DFT results

At the r²SCAN level, a N interstitial (Nᵢ) in beta-Ga₂O₃ (in its lowest form at each charge) (remark: not checked against measurements) shows a charge-state -1 relaxation volume, Fermi level pinned to the valence band edge of 9.4 Å^3, a ΔV_rel (q = -1, EF = EC) of 2.2 Å^3, a linear strain dependence of the formation energy under in-plane biaxial tension on (001), defect charge -1, Fermi level pinned at the valence band edge of -76 meV/% and a rate of change of formation energy with axial tensile strain, stress applied along [100] only, charge -1, electron chemical potential at the valence band maximum of 9 meV/%.
At the DD-r2SCAN level, the N self-interstitial (Nᵢ) in c-BN (in its lowest form at each charge) (remark: not checked against measurements) shows an Ω_rel at q = 0 of 10.5 Å^3, a (dE_f/dε_∥)_min over orientations, (001) biaxial strain, tension positive, q = 0 of -646 meV/%, a biaxial strain coefficient of the defect formation energy ((001) plane, tensile positive), highest value over all orientations, charge state 0 of -152 meV/%, a strain derivative of the defect formation energy for uniaxial stress along [110] (tensile strain positive), charge state 0, minimum over defect orientations of -326 meV/% and a strain derivative of the defect formation energy for uniaxial stress along [110] (tensile strain positive), charge state 0, maximum over defect orientations of -77 meV/%.
According to r²SCAN, F bound to the Cu vacancy in CuAl₂ in I4/mcm (F next to 2 Al) (remark: rough, from a coarse k-mesh) has an Ω_rel of 6.1 Å^3.
At the r²SCAN level, a F interstitial (Fᵢ) in Ir (in the lowest form on its migration path) (remark: the same calculation in PBEsol missed its lab check) shows an Ω_rel of 14.2 Å^3.
According to r²SCAN, a F interstitial (Fᵢ) in CaF2-type NiSi₂ (in the lowest form on its migration path) (remark: not checked against measurements) has an Ω_rel of 5.4 Å^3.
According to DD-r2SCAN, interstitial N in beta-Si3N4 in P63/m (in its lowest form at each charge) (remark: not checked against measurements) has an Ω_rel at q = 0 of 11.3 Å^3.
According to r²SCAN, a Pt interstitial (Ptᵢ) in GaN (in its lowest form at each charge) (remark: not checked against measurements) has an Ω_rel at q = 0 of 23.1 Å^3, a biaxial strain coefficient of the formation energy, (001) plane, tensile strain positive, charge state q = 0 of -478 meV/%, a strain derivative of the defect formation energy for uniaxial stress along [100] (tensile strain positive), charge state 0, minimum over defect orientations of -194 meV/% and a strain derivative of the defect formation energy for uniaxial stress along [100] (tensile strain positive), charge state 0, maximum over defect orientations of -97 meV/%.
At the HSE level, Ti incorporated on the Ga sublattice (TiGa) in GaP (in its lowest form at each charge) (remark: not checked against measurements) shows a charge-state +1 relaxation volume, Fermi level pinned to the valence band edge of 5.4 Å^3, a ΔV_rel (q = +1, EF = EC) of 2.2 Å^3, a linear strain dependence of the formation energy under in-plane biaxial tension on (001), defect charge +1, Fermi level pinned at the valence band edge of -34 meV/% and a rate of change of formation energy with axial tensile strain, stress applied along [110] only, charge +1, electron chemical potential at the valence band maximum of -16 meV/%.
According to HSE, Os incorporated on the Ga sublattice (OsGa) in InGaZnO₄ in P2/m (with its cations ordered, in its lowest form at each charge) (remark: not checked against measurements) has a charge-state +3 relaxation volume, Fermi level pinned to the valence band edge of 16.2 Å^3 and a ΔV_rel (q = +3, EF = EC) of 27.3 Å^3.
At the r²SCAN level, H trapped at a vacancy in Mo in Im-3m (H next to 5 Mo) (remark: rough, from a coarse k-mesh) shows an Ω_rel of -5.0 Å^3.
According to r²SCAN, the Cl-vacancy pair (ClO–VZr) in monoclinic ZrO₂ in P2₁/c (in its lowest form at each charge) (remark: not checked against measurements) has a charge-state -3 relaxation volume, Fermi level pinned to the valence band edge of 9.9 Å^3, a ΔV_rel (q = -3, EF = EC) of 9.6 Å^3, a linear strain dependence of the formation energy under in-plane biaxial tension on (001), defect charge -3, Fermi level pinned at the valence band edge of -200 meV/% and a rate of change of formation energy with axial tensile strain, stress applied along [100] only, charge -3, electron chemical potential at the valence band maximum of -138 meV/%.
According to r²SCAN, substitutional Ti (TiC) in C in Fd3̄m (in its lowest form at each charge) has an Ω_rel at q = 0 of 11.4 Å^3, a biaxial strain coefficient of the formation energy, (001) plane, tensile strain positive, charge state q = 0 of -573 meV/%, a strain derivative of the defect formation energy for uniaxial stress along [110] (tensile strain positive), charge state 0, minimum over defect orientations of -387 meV/% and a strain derivative of the defect formation energy for uniaxial stress along [110] (tensile strain positive), charge state 0, maximum over defect orientations of -179 meV/%.
At the r²SCAN level, a He interstitial (Heᵢ) in alpha-quartz SiO₂ in P3₂21 (in the lowest form on its migration path) (remark: not checked against measurements) shows an Ω_rel at q = 0 of 9.9 Å^3.
At the HSE level, C on O's site next to interstitial Li in monoclinic HfO2 in P21/c (in its lowest form at each charge) (remark: not checked against measurements) shows an Ω_rel at q = 0 of 7.1 Å^3.
At the r²SCAN level, interstitial Cl in Al3Sc in Pm-3m (remark: a host atom left its site as it relaxed) shows a relaxation volume in a 216-site supercell of 30.7 Å^3 and a d_min(defect–Al) of 2.23 angstrom.
According to r²SCAN, a Cl interstitial (Clᵢ) in Al₃Nb in I4/mmm (D022 structure) (remark: another form has nearly the same energy) has a relaxation volume in a 256-site supercell of 26.3 Å^3 and a d_min(defect–Al) of 2.18 angstrom.
At the GGA-PBEsol level, Si vacancy in PtSi in Pnma (remark: the crystal distorts easily, so it may depend on the cell) shows a relaxation volume in a 192-site supercell of -7.6 Å^3 and a minimum distance between the vacant lattice site and Pt of 2.41 angstrom.
According to HSE, a H interstitial (Hᵢ) in cubic Y₂O₃ (in its lowest form at each charge) (remark: not checked against measurements) has a charge-state -1 relaxation volume, Fermi level pinned to the valence band edge of 3.6 Å^3, a ΔV_rel (q = -1, EF = EC) of -1.0 Å^3, a linear strain dependence of the formation energy under in-plane biaxial tension on (001), defect charge -1, Fermi level pinned at the valence band edge of -34 meV/%, a minimum ∂E_form/∂ε over orientations, uniaxial tension along [110] with lateral relaxation, charge state -1, Fermi level at Ev of -20 meV/% and a maximum strain derivative of the defect formation energy over orientations, uniaxial tension along [110], charge state -1, Fermi level at the VBM of -7 meV/%.
According to HSE, a W interstitial (Wᵢ) in α-Al₂O₃ (in its lowest form at each charge) (remark: the same atoms are lower as another defect; a doubtful state; not checked against measurements) has a charge-state +4 relaxation volume, Fermi level pinned to the valence band edge of 25.4 Å^3, a ΔV_rel (q = +4, EF = EC) of 58.3 Å^3, a linear strain dependence of the formation energy under in-plane biaxial tension on (001), defect charge +4, Fermi level pinned at the valence band edge of -223 meV/% and a rate of change of formation energy with axial tensile strain, stress applied along [100] only, charge +4, electron chemical potential at the valence band maximum of -78 meV/%.
According to r²SCAN, the Ti-H pair (Ti(Hf)–Hᵢ) in ordered Hf₀.₅Zr₀.₅O₂ in Pc (an ordered alloy, in its lowest form at each charge) (remark: not checked against measurements) has an Ω_rel at q = 0 of -0.4 Å^3.
According to GGA-PBEsol, a H interstitial (Hᵢ) in AlAs (in the lowest form on its migration path) (remark: not checked against measurements) has a charge-state -1 relaxation volume, Fermi level pinned to the valence band edge of -1.0 Å^3 and a ΔV_rel (q = -1, EF = EC) of 2.8 Å^3.
According to DD-r2SCAN, a Co interstitial (Coᵢ) in 4H-SiC in P6₃mc (in its lowest form at each charge) (remark: not checked against measurements) has a charge-state -1 relaxation volume, Fermi level pinned to the valence band edge of 7.8 Å^3, a ΔV_rel (q = -1, EF = EC) of 7.3 Å^3, a linear strain dependence of the formation energy under in-plane biaxial tension on (001), defect charge -1, Fermi level pinned at the valence band edge of -170 meV/% and a rate of change of formation energy with axial tensile strain, stress applied along [100] only, charge -1, electron chemical potential at the valence band maximum of -68 meV/%.
At the HSE level, Sb incorporated on the La sublattice (SbLa) in A-La₂O₃ (in its lowest form at each charge) (remark: not checked against measurements) shows an Ω_rel at q = 0 of -0.5 Å^3, a biaxial strain coefficient of the formation energy, (001) plane, tensile strain positive, charge state q = 0 of 33 meV/% and a strain coefficient of the formation energy for uniaxial stress along [100], tension positive, charge state q = 0 of 6 meV/%.
At the r²SCAN level, S incorporated on the O sublattice (SO) in MgO (in its lowest form at each charge) (remark: not checked against measurements) shows a charge-state +1 relaxation volume, Fermi level pinned to the valence band edge of 16.6 Å^3 and a ΔV_rel (q = +1, EF = EC) of 26.4 Å^3.